Calculated properties

(11-20) ScAlN2 surface (P3m1, trigonal), 8.3 Å slab / PBE / E_vac − E_CBM: 2.16 eV